Computed values

crystal  space group  functional  result  measured
Sc2PCl2  #166  r²SCAN+rVV10  ratio of the second-greatest to the greatest of the three principal plasma energies 1  -
CeCr2B6  Immm  r2SCAN  formation energy -0.58 eV/atom  -
Mo3K2As3  #187  PBEsol  mean linear thermal expansion at 300 K in the full quasi-harmonic approximation by PBEsol 21.8 10⁻⁶/K; share of the other modes' expansion at 300 K that stiffening modes cancel, by PBEsol 0.0 %; adiabatic warming under pressure at 300 K by PBEsol 10.6 K/GPa  -
WPaB2  #62  r²SCAN, from the Fermi surface  mean plasma frequency 2.29 eV  -
LiBO2 (lithium metaborate)  #5  r2SCAN  density 2.59 g/cm³; energy above competing phases 65 meV/atom; cohesive energy 5.86 eV/atom  LiBO2 (phase not stated): density 2.18 g/cm³ (298 K, monoclinic)
KZn2BO3Cl2  #155  the Bethe-Salpeter equation (on r²SCAN's bands)  total oscillator strength of the first bright exciton 2.51 per nm³; height of the lowest singlet exciton above the lowest triplet 192.9 meV; best-polarised oscillator strength of the first bright exciton 3.8 per nm³; binding energy of the lowest singlet exciton by the Bethe-Salpeter equation 1.147 eV; height of the first bright exciton above the lowest singlet 0.000 meV; separation of the lowest singlet from the first that isn't dark 0.000 meV  -
γ-gallium(II) selenide  #160  r2SCAN  electronic permittivity by r2SCAN 6.79  GaSe (phase not stated): electronic permittivity 7 (single crystal, optical dielectric constant)
Ti3IrBe3Si2  P-62m  r2SCAN  volume 12.9 Å³/atom  -
CaNaSb  #62  r2SCAN  electron effective mass 0.68 m_e  -
PtPdLi2  #62  r²SCAN+rVV10  volume 13.5 Å³/atom  -
Tl5Ca2Sb  #123  r2SCAN  width of the hyperbolic range of photon energy 0.00 eV; chroma C* 1; lightness L* 89; redness a* 0.00; yellowness b* 1; least plasma energy over polarisations 6.28 eV  -
D022 Pt3Ta  #139  r2SCAN  magnetic moment 0.00 μB/atom  -
CuAl2-type In2Cu  #140  isotropic Eliashberg theory in r²SCAN  superconducting temperature by isotropic Eliashberg theory 1.0 K  -
HoOF  R-3m  a learned potential, harmonic, on a structure that the potential relaxed and DFT didn't  lowest optical phonon at Γ (negative if imaginary) by a learned potential 27 cm⁻¹; highest phonon at Γ without the LO shift by a learned potential 547 cm⁻¹; lowest phonon among the waves that double the cell (negative if imaginary) by a learned potential -3 cm⁻¹; top of the phonon spectrum by a learned potential 590 cm⁻¹  -
Li4Mg2CS2  P-3m1  an independent-particle absorption spectrum (r²SCAN+rVV10, shifted to HSE06's gap)  birefringence at 589 nm 0.151; refractive index at 589 nm 2.45; theoretical height of the onset of absorption above the band gap 0.72 eV  -
Ta2BiSe4  #166  r²SCAN+D4, from the Fermi surface  mean plasma frequency 3.52 eV  -
LaCaBa2Sb3  #198  r²SCAN+rVV10  density 5.33 g/cm³; energy above competing phases 53 meV/atom; cohesive energy 4.07 eV/atom  -
TiScB4  #191  r2SCAN  resistivity at 300 K 7.1 μΩ cm  -
ErTl3  Pm-3m  r2SCAN  density 12.45 g/cm³; energy above competing phases -6 meV/atom; states at Fermi level 0.48 per eV per atom  -
RbNaSiO3  P21  r2SCAN  least principal strain coefficient in a field along the polar axis -6.4 pC/N; largest piezoelectric shear coefficient 10.5 pC/N; largest coupling of a shear thickness vibration 3.5 %  -
ScBC  #187  r2SCAN  formation energy -0.67 eV/atom  -
BaAg2GeS4  I222  r²SCAN+rVV10  static dielectric constant 11.1  -
antiperovskite InLa3C  -  r2SCAN  density 6.23 g/cm³; energy above competing phases 5 meV/atom; cohesive energy 4.82 eV/atom; states at Fermi level 0.55 per eV per atom  -
Sn4RhLi  #140  r2SCAN  spin polarisation of the current, negative for the minority spin 0.0 %  -